DFT results

- Al3 As4 In1 (#215), Cr atom occupying an Al lattice site (Cr_Al), ordered alloy: DFT-HSE06 nearest-neighbor Cr-As distance (charge state +1) 2.45 Å, displacement of Cr from the lattice site in charge state +1 0.01 Å, nearest-neighbor Cr-As distance (charge state 0) 2.49 Å, displacement of Cr from the lattice site in charge state 0 0.03 Å, nearest-neighbor Cr-As distance (charge state -1) 2.52 Å, displacement of Cr from the lattice site in charge state -1 0.00 Å